DFT results

bare β-Ga2O3(010), etch step *GaF + HF(g) → *GaF-F + H (on 1 O), where F is shared with Ga (HF splitting its H-F bond; once the site has reacted with 1 HF), 1.37 nm² cell / r²SCAN+rVV10 (remark: the molecule first splits at other atoms; the saddle covers only a later part of the step; the surface is metastable, as it has a lower form; so low a frequency is only rough) / lower bound on the imaginary frequency of the transition state: 72 cm⁻¹
bare α-Al2O3(0001), reaction WCl5 → WCl4* + Cl* (dissociative adsorption), cell area 1.37 nm² / r²SCAN+rVV10 (remark: so low a frequency is only rough) / lower bound on the imaginary frequency of the transition state: 93 cm⁻¹